DFT results

We ran MACE-MPA-0 (machine-learned potential) on CoPt3Si8 (space group Cmmm) (-1.5% uniaxial strain along [001]) and found that its energy relative to the unstrained structure is 0.944 meV atom⁻¹ and its applied uniaxial stress (σ > 0 for tension) is -1.271 GPa.

We ran GLLB-SC on rock-salt calcium monosulfide (space group Fm-3m) (at a pressure of 1.5 GPa) and found that its computed smallest valence-to-conduction band gap at the same k-point is 5.393 eV. As measured, CaS (NaCl type, Fm-3m) at ambient pressure has a smallest direct gap of 5.34 eV (single crystal, 2 K, direct gap at X point).

We ran PBE on Ni2PdPt3Co2 (space group Pmm2) (under biaxial strain of -2% in the (100) plane) and found that its longest Pd bond length in the first coordination shell is 2.740 Å and its (100) out-of-plane strain is 2.412 %.

We ran PBE on InAgCoCe2 (space group Pmc21) and found that its magnetic moment per atom is 0.0 μB per atom.

When Sn4Ge2Se3Te3 (space group P3m1) (+6.75% shear strain between [0001] and [11-20]) is calculated with PET-OMat-S (machine-learned potential), the energy relative to the unstrained structure is 9.267 meV atom⁻¹ and the shearing stress is 1.557 GPa.

When half-Heusler MgPtSb (space group F-43m) is calculated with AM05, the formation energy is -0.7 eV/atom.

When Nb2ScLaO8 (space group I-4) (uniaxially strained by +3% along [001]) is calculated with mBJ, the CBM effective mass is 3.94 mₑ.

When La2GeSiO7 (space group Cm) is calculated with PBEsol0, the computed smallest valence-to-conduction band gap at the same k-point is 6.583 eV.

We ran vdW-DF-C09 on HfNF (space group F-43m) and found that its atomic volume is 11 Å³ per atom.

When α-caesium lead triiodide is calculated with PBEsol, the CBM effective mass is 0.15 mₑ.

When L12 LaPd3 (space group Pm-3m) is calculated with rev-vdW-DF2 (remark: without LO-TO splitting), the highest Γ-point phonon frequency is 161 cm-1.

We ran r²SCAN on IrRuO4 (space group P-421m) and found that its atomic volume is 11 Å³ per atom.